Computed values

gas-phase reaction BBr3(PH3) → BBr3 + PH3 | a collision-limit estimate on CCSD(T)//PBE0-D3(BJ) (remark: not checked against measurements; at the collision or kT/h limit) | log10 of an upper bound on the high-pressure rate constant in s⁻¹ (300 °C) 13.1
electron-attachment-induced fragmentation of vapor-phase NiClBr into NiBr⁻ and neutral Cl | ωB97M-V//ωB97X-D3(BJ) (remark: not checked against measurements; a ground state's spin is unsure) | thermochemical threshold energy at 0 K 2.30 eV